Calculated properties

Ba5Ho8Zn4O21 (I4/m, #87) by r2SCAN → rms atomic displacement of barium per Cartesian direction at 298 K 0.082 Å, rms atomic displacement of holmium per Cartesian direction at 298 K 0.062 Å, rms atomic displacement of zinc per Cartesian direction at 298 K 0.073 Å, rms atomic displacement of oxygen per Cartesian direction at 298 K 0.083 Å
AgInGeS4 (I-4) by r²SCAN+rVV10 → mass-specific isochoric heat capacity at 298 K 0.372 J/g·K